DFT results

compound & symmetry & system & lab value & theory & remark & result \\
\hline
Al2 Ga3 La3 O12 & Ia$\bar{3}$d, No. 230 & (211) facet & - & r²SCAN & may be polar & surface energy γ 1.53 J/m2 \\
rutile-type chromium(IV) oxide & - & - & - & r²SCAN & - & second-highest principal plasma energy divided by the highest 1; total solar absorptance of a smooth, flat surface 68 %; visible light transmittance of a film 10 nm thick 76 %; plasmonic FOM (−Re ε/Im ε) at 633 nm 0.00; reflectance (633 nm) 14 %; difference in %R between polarizations (λ = 633 nm) 11 points \\
Hf1 Pd8 & I4/mmm, No. 139 & - & - & the Boltzmann equation for a metal (on r2SCAN's electron-phonon coupling, with PBEsol's spin-orbit correction) & - & electron λ$_{mfp}$ (300 K, r2SCAN, any SOC correction applied) 14.4 nm; ρ$_{ph}$(300 K) from r2SCAN with any SOC correction 9.71 μΩ cm; r2SCAN resistivity of a square wire of width 8 nm at 300 K, including any spin-orbit correction 22.2 μΩ cm; Drude relaxation time at 300 K (r2SCAN, with any spin-orbit correction) 21.0 fs; resistivity anisotropy ρ$_{max}$/ρ$_{min}$ 1.08; ρ$_{el}$-ph (T = 300 K, lowest-resistivity direction) 9.48 μΩ cm \\
Bi1 C1 Pa2 & R$\bar{3}$m, No. 166 & - & - & r2SCAN, intrinsic part, bands filled at 300 K & - & collinear spin Hall conductivity from r2SCAN with spins parallel to the spin current 103 ħ/e S/cm; r2SCAN SHC -773 ħ/e S/cm \\
In2 N4 W1 & Fd$\bar{3}$m, No. 227 & - & - & an optimally tuned hybrid with spin-orbit coupling & - & computed band gap 2.47 eV \\
C1 Rh1 Y1 & P4$_2$/mmc, No. 131 & - & - & r²SCAN & - & bulk modulus B$_0$ 144 GPa \\
wurtzite aluminium phosphide & - & - & AlP (F-43m): cohesive energy 197.6 kcal/mol (atomization energy per formula unit); AlP (sphalerite, F-43m): density 2.36 g/cm³ (X-ray density) & r²SCAN & - & volumetric mass density 2.34 g/cm³; energy relative to the most stable decomposition products 5 meV/atom; cohesive energy 4.23 eV per atom \\
B1 C1 Ni1 Sm1 & P4/nmm, No. 129 & (110) facet, no spin & - & r²SCAN & - & E$_{vac}$ − E$_F$ 3.41 eV \\
Al1 Nb6 Rh1 & Pm$\bar{3}$, No. 200 & (210) facet & - & r²SCAN & - & E$_{vac}$ − E$_F$ 4.11 eV \\
NF3·3HF & P1 & - & - & HSE06 & - & computed minimum direct band gap 9.10 eV \\
Gd9 Nb1 O28 Ti6 & R$\bar{3}$m, No. 166 & - & - & r²SCAN & - & formation energy -3.56 eV per atom \\
Ga1 Lu1 O3 & P6$_3$cm, No. 185 & (10$\bar{1}$0) facet & - & r²SCAN & - & surface energy γ 1.25 J/m2 \\
As1 Cu1 In2 Te2 & I$\bar{4}$m2, No. 119 & temperature: 300 & - & Boltzmann equation in PET-MAD, on a structure that the potential relaxed and DFT didn't & - & average lattice thermal conductivity at 300 K from the Boltzmann transport equation with a machine-learned potential 9.10 W/m-K; phonon thermal conductivity in the direction of highest conductivity at 300 K from Boltzmann transport calculations with an ML potential 9.75 W/m-K; smallest eigenvalue of κ$_{lat}$ (ML potential, phonon BTE, T = 300 K) 7.81 W/m-K; lattice thermal conductivity anisotropy ratio κ$_{max}$/κ$_{min}$ at 300 K (BTE, machine-learned potential) 1.25; Tr(κ$_L$)/3 of the isotope-pure crystal at 300 K from the phonon Boltzmann equation with an ML interatomic potential 9.20 W/m-K; mean frequency-normalised phonon linewidth at 300 K from MLIP-based Boltzmann transport 1.24 % \\
Li2GaGeO3N & Pmn21 & - & - & HSE06 & - & average volume per atom 10.7 Å3/atom \\
B2P2O7F2 & P3 & - & - & G₀W₀@r2SCAN & - & computed min. direct gap (G0W0, incl. SOC) 11.00 eV; computed energy difference between the lowest direct and fundamental quasiparticle gaps (G₀W₀ including spin–orbit coupling) 0.00 eV \\
Ru4 Si3 Ti1 & I4$_1$/amd, No. 141 & - & - & r²SCAN & - & formation energy -0.81 eV per atom \\